Simulation summary

HfTaW6S12Se4 (Imm2), under 1 GPa pressure
functional: r2SCAN+D3(BJ)
average DOS within approximately ±0.4 eV of the Fermi level: 0.166 states/eV per atom

Sc4CoCu3 (P4/mmm)
functional: vdW-DF2
formation energy per atom: -0.38 eV/atom